DFT results

We ran TASK on SrOBr2 in R3m and found that its theoretical smallest vertical gap minus fundamental gap at the TASK level is 0.34 eV. When O-form P2O5 is calculated with TASK, the theoretical smallest vertical gap minus fundamental gap at the TASK level is 0.00 eV. We ran TASK on β-SnWO4 and found that its theoretical smallest vertical gap minus fundamental gap at the TASK level is 0.00 eV. We ran TASK on tetragonal CsAuBr3 perovskite and found that its theoretical smallest vertical gap minus fundamental gap at the TASK level is 0.04 eV. We ran TASK on BaSrZn2O4 in Amm2 and found that its theoretical smallest vertical gap minus fundamental gap at the TASK level is 0.00 eV. When AgGaSiSe4 in I-4 is calculated with TASK, the theoretical smallest vertical gap minus fundamental gap at the TASK level is 0.27 eV. When Na2Li4Br3Cl3 in Cm is calculated with TASK, the theoretical smallest vertical gap minus fundamental gap at the TASK level is 0.03 eV. When double perovskite La2MgGeO6 is calculated with TASK, the theoretical smallest vertical gap minus fundamental gap at the TASK level is 0.12 eV. We ran TASK on SnB2O3F2 in P3 and found that its theoretical smallest vertical gap minus fundamental gap at the TASK level is 0.12 eV. When Cd(SCN)2 in P21/c is calculated with TASK, the theoretical smallest vertical gap minus fundamental gap at the TASK level is 0.32 eV. We ran TASK on Zn2NBr in I-42d and found that its theoretical smallest vertical gap minus fundamental gap at the TASK level is 0.00 eV. When BeCrO4 in P3121 is calculated with TASK, the theoretical smallest vertical gap minus fundamental gap at the TASK level is 0.05 eV. We ran TASK on AgGaSnS4 in I-4 and found that its theoretical smallest vertical gap minus fundamental gap at the TASK level is 0.06 eV. We ran TASK on RbBe2F5 in C2 and found that its theoretical smallest vertical gap minus fundamental gap at the TASK level is 0.00 eV. When CdCl2-type CdBr2 in R-3m is calculated with TASK, the theoretical smallest vertical gap minus fundamental gap at the TASK level is 0.15 eV. When RhAsS in P213 is calculated with TASK, the theoretical smallest vertical gap minus fundamental gap at the TASK level is 0.34 eV.